Simulation summary

compound & system & functional & remark & apparent activation barrier, referenced to the gas-phase reactant [eV] \\
\hline
loss of the acac ligand from Al(acac)Cl2* yielding AlCl2* + acac* on the Al/Rh termination of RhAl(110) & acac: acetylacetonate & RPBE//rev-vdW-DF2 & DFT didn't follow the whole path & 1.48 \\